First-principles data

We ran HSE06 on r2SCAN geometries on an In atom (with a share of the trapped electrons; neighbours O at 2.18, 2.23, 2.25 and 2.60 Å; nearest metal In at 3.07 Å; 1.58 Å from the defect) at an O vacancy with one H 2.2 Å away (charge -1; as H on metal; the missing O was bonded to 2 In and 1 Zn; the metals nearest to the vacant site are In at 1.6 Å, In at 1.8 Å, Zn at 2.3 Å, In at 3.2 Å and In at 3.3 Å) in amorphous indium zinc oxide with an atomic In:Zn ratio of 1:1 (remark: such values missed their lab check, which had only other elements; a learned potential made the glass; the structure isn't a minimum in HSE06; it may ionize in a larger cell; metals trap two of the electrons, and in HSE06 such forms are almost never as stable as charge +1) and found that its ¹¹⁵In quadrupolar coupling constant C_Q is -270 MHz and its electric field gradient asymmetry parameter is 0.57.
When the reaction Zr(NMe2)4 → Zr(NMe2)3* + NMe2* (dissociative adsorption) on bare anatase TiO2(101) (calculated in a cell of 1.16 square nanometers) is calculated with rev-vdW-DF2//r2SCAN+rVV10 (remark: r2SCAN+rVV10 missed its lab check on barriers; a higher saddle may lie on the way; crowded by its periodic images; the saddle covers only a later part of the step), the E_act (adsorbed reactants → TS) is 0.65 eV, the barrier height measured from the separated reactants is -2.53 eV and the overall activation energy (maximum energy increase from any state to any later state) is 0.65 eV.
When Ru(chd) adsorbed on Ru/Si-terminated CsCl-type RuSi(110) precovered with 14.4 Si per nm² (0.97 nm² cell, chd: 1,3-cyclohexadiene) is calculated with RPBE//rev-vdW-DF2 (remark: the same calculation in rev-vdW-DF2 missed its lab check on clean surfaces; the surface itself rearranges), the ΔE_f (vs. Ru(s), CH4(g), H2(g)) is 6.17 eV and the shift in adsorption energy vs. the clean surface (positive if weaker) is -1.20 eV.
We ran DFT-HSE06 on Zn substituting for Hf near the a-HfO2/a-In3GaZn2O8 interface (within a-HfO2, 0.9 Å beyond interface 2, first shell of 8 O) (remark: one site in one model; a metastable level; includes a wider rearrangement of the stack; involves a charge at which the stack's own anions bond to each other; not converged with the cell's size; this method missed its lab check) and found that its thermodynamic charge-state transition energy (+2/+1) measured from the valence band top of amorphous In3GaZn2O8 is 1.05 eV, its energy from the +2/+1 transition level up to the amorphous In3GaZn2O8 CBM is 1.21 eV, its thermodynamic charge-state transition energy (+2/+1) measured from the valence band top of amorphous HfO2 is 1.01 eV and its energy from the +2/+1 transition level up to the amorphous HfO2 CBM is 4.55 eV.
When the reaction CH3OH* → CH2OH* + H* on Ir(111) precovered with 1.9 (MeCp) per nm² (1.61 nm² cell) is calculated with RPBE//rev-vdW-DF2 (remark: it binds differently on the clean surface; the clean surface's cell may differ in width), the transition-state energy relative to that on the clean surface, both referenced to the gas phase is 0.41 eV.
When Ni(CO)4* → Ni(CO)3* + CO* over NiAl(110) terminated by Al and Ni, CO precoverage 4.3 nm⁻² (0.94 nm² of surface per periodic cell) is calculated with harmonic transition-state theory on r2SCAN+rVV10//rev-vdW-DF2 (remark: the same calculation in rev-vdW-DF2 missed its lab check on clean surfaces' barriers; any barrier to entering the layer is left out; may be too fast, as any rise to the separated fragments isn't counted), the log10 of the reactive sticking probability at 300 °C, assuming no blocking by the layer is 0.0.
When In incorporated on the Ga sublattice next to interstitial O in β-Ga2O3 (charge -2, on the O site with 3 Ga at 1.84 to 1.94 Å and the Ga site with 6 O at 1.94 to 2.07 Å, atom: In with 7 O at 2.12 to 2.28 Å, part of the defect) is calculated with HSE06 ΔSCF on r2SCAN geometries (remark: such values missed their lab check, which had only other elements), the In 3d core-level shift with respect to In_Ga in the 0 charge state is -0.88 eV.
We ran ωB97X-D3(BJ) on the transition state for the gas-phase protolysis reaction W(OH)Cl4 + H2O → W(OH)2Cl3 + HCl (doublet-state reaction) and found that its W-Cl distance (breaking bond) is 2.70 Å, its W–Cl Mayer BO (bond being broken) is 0.41, its H-O distance (breaking bond) is 1.42 Å, its H–O Mayer BO (bond being broken) is 0.25, its interatomic distance R(W-O) of the incipient bond is 1.99 Å and its BO_Mayer(W–O) of the forming bond is 0.86.